Computed values

Ir2RhCoAl4 in R-3m, Ga substituting for Al (next to 6 Al, 3 Co, 4 Ir and 1 Rh), 1 in 16 by DFT (PBEsol) → a-axis length 4.174 Å, cell parameter along the c axis 20.48 Å, ⟨d⟩ from the doped site to its 14 NNs 2.720 Å, relative change in mean atomic volume 0.151 %
Zn3HgSeTe3 in R3m by DFT (r2SCAN) → a-axis length 4.320 Å, cell parameter along the c axis 85.24 Å
PtTmP in P-6m2 by DFT (PBEsol) → a-axis length 4.059 Å, cell parameter along the c axis 3.915 Å, calculated density 11.74 g/cm³, mean nearest-neighbour distance 2.580 Å, shortest interatomic distance 2.343 Å
AgTi3Te6 in R-3 by DFT (PBEsol) → a-axis length 6.553 Å, cell parameter along the c axis 20.35 Å, calculated density 6.695 g/cm³, mean nearest-neighbour distance 2.754 Å, shortest interatomic distance 2.735 Å
fergusonite LuNbO4 in C2/c, Sb substituting for Lu, 1 in 4 by hybrid DFT (HSE06) → a-axis length 6.962 Å, b lattice parameter 10.92 Å, cell parameter along the c axis 5.016 Å, ⟨d⟩ from the doped site to its 8 NNs 2.419 Å, relative change in mean atomic volume 1.694 %
Ni7IrGeSi7 in Pm, Mn-for-Ni substitution (MnNi) (site 3 of 7), 7.14% Mn by DFT (r2SCAN) → a-axis length 5.208 Å, b lattice parameter 3.345 Å, cell parameter along the c axis 11.48 Å, ⟨d⟩ from the doped site to its 10 NNs 2.533 Å, relative change in mean atomic volume 0.716 %
IrY2Si2 in C2/m, Ag-for-Ir substitution (AgIr), 1 in 6 by DFT (r2SCAN) → a-axis length 10.58 Å, b lattice parameter 4.229 Å, cell parameter along the c axis 10.08 Å, ⟨d⟩ from the doped site to its 4 NNs 2.617 Å, relative change in mean atomic volume 0.854 %
famatinite-type Cu3AsSe4, W-for-Cu substitution (WCu) (site 2 of 2), 1 in 12 by DFT (r2SCAN) → a-axis length 5.580 Å, cell parameter along the c axis 11.37 Å, ⟨d⟩ from the doped site to its 4 NNs 2.353 Å, relative change in mean atomic volume 3.389 %
SnSb2Te4 in R-3m, Zn substituting for Sn, 1 in 4 by r²SCAN+rVV10 → a-axis length 4.315 Å, cell parameter along the c axis 41.52 Å, ⟨d⟩ from the doped site to its 6 NNs 2.939 Å, relative change in mean atomic volume -2.177 %
NaIBr2 in P6_3/mmc by DFT (r2SCAN) → a-axis length 4.561 Å, cell parameter along the c axis 16.60 Å
Zr2HfS6 in R-3, Ta-for-Hf substitution (TaHf), 1 in 4 by r²SCAN+D3(BJ) → a-axis length 6.284 Å, cell parameter along the c axis 17.57 Å, ⟨d⟩ from the doped site to its 6 NNs 2.465 Å, relative change in mean atomic volume -1.554 %
ordered Sn0.125Ge0.625Si0.25 in P3m1 by DFT (r2SCAN) → a-axis length 4.028 Å, cell parameter along the c axis 26.72 Å
magnesium indium selenide (MgIn2Se4) in I-4, Te-for-Se substitution (TeSe), 1 in 20 by DFT (r2SCAN) → a-axis length 5.914 Å, cell parameter along the c axis 11.70 Å, ⟨d⟩ from the doped site to its 3 NNs 2.781 Å, relative change in mean atomic volume 1.240 %
Pb5MgS2Se4 in P-1, Sb-for-Pb substitution (SbPb) (next to 6 Se), 1 in 20 by DFT (PBEsol) → a-axis length 4.201 Å, b lattice parameter 8.407 Å, cell parameter along the c axis 9.430 Å, ⟨d⟩ from the doped site to its 6 NNs 2.906 Å, relative change in mean atomic volume -0.509 %
Ti3SiO8 in P2/m, Bi-for-Si substitution (BiSi), 1 in 4 by DFT (r2SCAN) → a-axis length 4.565 Å, b lattice parameter 2.935 Å, cell parameter along the c axis 9.115 Å, ⟨d⟩ from the doped site to its 6 NNs 2.170 Å, relative change in mean atomic volume 4.404 %
RhAsTe in P213 by DFT (PBEsol) → a-axis length 6.150 Å, calculated density 8.721 g/cm³, mean nearest-neighbour distance 2.534 Å, shortest interatomic distance 2.493 Å [experiment: RhAsTe (pyrite-type derivative): density = 8.66 g/cm³ (298 K, X-ray density)]
Ti7Mn2 in C2/m by DFT (r2SCAN) → a-axis length 10.06 Å, b lattice parameter 3.038 Å, cell parameter along the c axis 9.589 Å, calculated density 5.331 g/cm³, mean nearest-neighbour distance 2.523 Å, interaxial angle β in the conventional cell 109.0 °
Fe3Mn5 in Cmmm by DFT (PBEsol) (remark: doubtful) → a-axis length 6.929 Å, b lattice parameter 6.936 Å, cell parameter along the c axis 3.469 Å
Al8Cu4La in C2/m by DFT (r2SCAN) → a-axis length 10.25 Å, b lattice parameter 8.841 Å, cell parameter along the c axis 5.131 Å
ZrHfCTe in P-3m1 by DFT (r2SCAN) → a-axis length 3.540 Å, cell parameter along the c axis 13.19 Å
zinc-blende beryllium monosulfide, Ir-for-Be substitution (IrBe), 1 in 27 by hybrid DFT (HSE06) → a-axis length 4.878 Å, ⟨d⟩ from the doped site to its 4 NNs 2.303 Å, relative change in mean atomic volume 1.594 %
CdCu2SiS3Se in Cm, Te-for-S substitution (TeS) (site 1 of 2), 1 in 12 by DFT (r2SCAN) → a-axis length 7.888 Å, b lattice parameter 7.863 Å, cell parameter along the c axis 6.557 Å, ⟨d⟩ from the doped site to its 4 NNs 2.579 Å, relative change in mean atomic volume 2.536 %
rock-salt burnt lime, K-for-Ca substitution (KCa), 1 in 16 by DFT (r2SCAN) → a-axis length 4.823 Å, ⟨d⟩ from the doped site to its 6 NNs 2.552 Å, relative change in mean atomic volume 1.784 %
VTi5N3 in Cmmm, S-for-N substitution (S_N) (site 4 of 4), 1 in 12 by DFT (r2SCAN) → a-axis length 7.048 Å, b lattice parameter 20.73 Å, cell parameter along the c axis 3.037 Å, ⟨d⟩ from the doped site to its 6 NNs 2.249 Å, relative change in mean atomic volume 3.114 %
Ta3B4 in Immm, In substituting for Ta (7-fold site), 6.67% In by DFT (r2SCAN) → a-axis length 3.119 Å, b lattice parameter 3.312 Å, cell parameter along the c axis 14.09 Å, ⟨d⟩ from the doped site to its 7 NNs 2.504 Å, relative change in mean atomic volume 0.944 %
ordered Sr0.5Ca0.5Te2 in P4/nbm by DFT (r2SCAN) → a-axis length 6.975 Å, cell parameter along the c axis 8.247 Å
IrLaCa in Pnma, Hf-for-Ca substitution (HfCa), 1 in 8 by DFT (r2SCAN) → a-axis length 7.879 Å, b lattice parameter 4.523 Å, cell parameter along the c axis 9.062 Å, ⟨d⟩ from the doped site to its 13 NNs 3.456 Å, relative change in mean atomic volume 0.119 %
Al2In3As2Sb3 in R3m by DFT (r2SCAN) → a-axis length 4.386 Å, cell parameter along the c axis 54.18 Å
Mg5Au3 in P63/mcm, Cd substituting for Mg (8-fold site), 1 in 20 by DFT (r2SCAN) → a-axis length 7.956 Å, cell parameter along the c axis 5.617 Å, ⟨d⟩ from the doped site to its 8 NNs 2.865 Å, relative change in mean atomic volume 0.281 %
Ni2W3N in P4_132, O-for-N substitution (ON), 1 in 4 by DFT (r2SCAN) → a-axis length 6.628 Å, ⟨d⟩ from the doped site to its 6 NNs 2.108 Å, relative change in mean atomic volume 0.148 %
ScY2N3 in P-3m1 by hybrid DFT (HSE06) → a-axis length 3.364 Å, cell parameter along the c axis 8.235 Å, calculated density 5.450 g/cm³, mean nearest-neighbour distance 2.364 Å, shortest interatomic distance 2.321 Å
WC-type niobium(III) nitride, Ge-for-Nb substitution (GeNb), 1 in 18 by DFT (r2SCAN) → a-axis length 2.950 Å, cell parameter along the c axis 2.888 Å, ⟨d⟩ from the doped site to its 6 NNs 2.356 Å, relative change in mean atomic volume 0.195 %